{"compound": "BN (boron nitride)", "space_group": "F-43m", "system": "nitrogen interstitial (N(i))", "method": "HSE06", "photoluminescence linewidth at 300 K for recombination of a conduction-band electron with the defect in charge state 0 [eV]": 0.77}
{"compound": "sphalerite-type cadmium telluride", "system": "fluorine-vacancy pair (FTe–VCd)", "method": "HSE06", "spin magnetic moment in the +1 charge state [μ_B]": 0, "spin magnetic moment in the -1 charge state [μ_B]": 0}